According to r²SCAN, Zr5Sn3P (space group P63/mcm) has a formation energy of -0.93 eV/atom. At the r2SCAN+rVV10 level, Cu₂TeCl₆ (space group #148) shows a formation energy of -0.70 eV/atom. According to r2SCAN+rVV10, CsSnCl₅ (space group #2) has a density of 3.53 g/cm³, an energy above competing phases of 0 meV/atom and a cohesive energy of 3.18 eV/atom. At the r²SCAN level, GdTl (space group #123) shows a largest atomic moment of 7.45 μB, a magnetisation of 0.00 T, a size of the spin polarisation at Fermi level of 0.0 % and a lead of parallel spins over the best other order of -36 meV per magnetic atom.